crystal	symmetry	method	result
Rb2CuZn3F12	P21/m	r2SCAN meta-GGA	shortest Cu–F distance 1.88 Å; shortest Zn–F distance 1.92 Å; shortest Rb–F distance 3.00 Å
Pd14PtZn	Amm2	r2SCAN meta-GGA	smallest palladium–palladium separation d$_{min}$ 2.73 Å; shortest Pd–Zn distance 2.73 Å; shortest Pd–Pt distance 2.74 Å
Ba$_3$Bi$_2$S$_4$Te$_2$	R$\bar{3}$m	r²SCAN+rVV10	shortest Bi–Te distance 3.06 Å; shortest Bi–S distance 3.07 Å; shortest Ba–S distance 3.14 Å
Ga$_3$La$_2$MgZn$_4$	P$\bar{4}$m2	r2SCAN meta-GGA	shortest Zn–Ga distance 2.47 Å; shortest Mg–Zn distance 2.64 Å; shortest La–Ga distance 3.27 Å